Computed values

With r2SCAN shifted to the HSE06 gap+SOC, we obtain for BiCa4Te2I (I4/mmm, tetragonal) a refractive index at long wavelengths of 2.61, an electronic permittivity of 6.84, a refractive index at 589 nm of 2.94, a birefringence at long wavelengths of 0.019, a birefringence at 589 nm of 0.045 and an onset of direct absorption at 1 per μm of 1.50 eV.
Calculations on PbCs2At2Cl2 (I4/mmm, tetragonal) with r2SCAN+rVV10 shifted to the HSE06 gap yield a refractive index at long wavelengths of 2.00, an electronic permittivity of 4.02, a refractive index at 589 nm of 2.11, a birefringence at long wavelengths of 0.199, a birefringence at 589 nm of 0.264 and a Abbe number of 11.
With r2SCAN shifted to the HSE06 gap, we obtain for Na2Ca3NpO6 (C2/m) a refractive index at long wavelengths of 1.81, an electronic permittivity of 3.29, a refractive index at 589 nm of 1.84, a birefringence at long wavelengths of 0.044, a birefringence at 589 nm of 0.049 and a Abbe number of 41.
Calculations on AuAgCs2H6 (I4/mmm, tetragonal) with r2SCAN shifted to the HSE06 gap yield a refractive index at long wavelengths of 1.99, an electronic permittivity of 3.98, a refractive index at 589 nm of 2.11, a birefringence at long wavelengths of 0.180, a birefringence at 589 nm of 0.249 and a Abbe number of 10.
With r2SCAN+rVV10 shifted to the HSE06 gap, we obtain for C5H4CaN2O5 (P21/c) a refractive index at long wavelengths of 1.78, an electronic permittivity of 3.16, a refractive index at 589 nm of 1.82, a birefringence at long wavelengths of 0.368, a birefringence at 589 nm of 0.424 and a Abbe number of 23.
With r2SCAN shifted to the HSE06 gap, we obtain for RaBePO4F (Cc, monoclinic) a refractive index at long wavelengths of 1.65, an electronic permittivity of 2.71, a refractive index at 589 nm of 1.66, a birefringence at long wavelengths of 0.008, a birefringence at 589 nm of 0.009 and a Abbe number of 86.
With r2SCAN shifted to the HSE06 gap, we obtain for Sr2PtHfO6 (P21/c) a refractive index at long wavelengths of 2.15, an electronic permittivity of 4.61, a refractive index at 589 nm of 2.21, a birefringence at long wavelengths of 0.009, a birefringence at 589 nm of 0.009 and a Abbe number of 26.
With r2SCAN+rVV10 shifted to the HSE06 gap, we obtain for Tl2SeO3 (thallium selenite) (C2/m, monoclinic) a refractive index at long wavelengths of 2.18, an electronic permittivity of 4.74, a refractive index at 589 nm of 2.28, a birefringence at long wavelengths of 0.110, a birefringence at 589 nm of 0.121 and a Abbe number of 15.
With r2SCAN+rVV10 shifted to the HSE06 gap, we obtain for UOBr3 (C2/m) a refractive index at long wavelengths of 2.10, an electronic permittivity of 4.40, a refractive index at 589 nm of 2.21, a birefringence at long wavelengths of 0.268, a birefringence at 589 nm of 0.313 and an onset of direct absorption at 1 per μm of 2.87 eV.
Calculations on Ba2LaCrO6 (C2/m) with r2SCAN+U shifted to the HSE06 gap yield a refractive index at long wavelengths of 2.33, an electronic permittivity of 5.45, a refractive index at 589 nm of 2.64, a birefringence at long wavelengths of 0.044, a birefringence at 589 nm of 0.150 and an onset of direct absorption at 1 per μm of 1.83 eV.
Calculations on Sr3GaP3 (Cmce) with r2SCAN+rVV10 shifted to the HSE06 gap yield a refractive index at long wavelengths of 2.78, an electronic permittivity of 7.74, a refractive index at 589 nm of 3.27, a birefringence at long wavelengths of 0.100, a birefringence at 589 nm of 0.272 and an onset of direct absorption at 1 per μm of 1.75 eV.
With r2SCAN shifted to the HSE06 gap, we obtain for W2PrRbO8 (C2/c, monoclinic) a refractive index at long wavelengths of 2.03, an electronic permittivity of 4.14, a refractive index at 589 nm of 2.08, a birefringence at long wavelengths of 0.041, a birefringence at 589 nm of 0.044 and a Abbe number of 32.